unsupported (111) nanosheet comprising 5 cationic layers of m-HfO$_{2}$ (P21/c), with 1 × (2 N in place of 3 O) per side per cell, in-plane cell area 49 Å² | r2SCAN+rVV10 (remark: not checked against measurements) | surface stress along the cell's 7.26 Å edge (positive if tensile): 4.87 N/m | surface stress perpendicular to the cell's 7.26 Å edge (positive if tensile): 0.54 N/m | magnitude of the shear surface stress along the cell's 7.26 Å edge: 0.26 N/m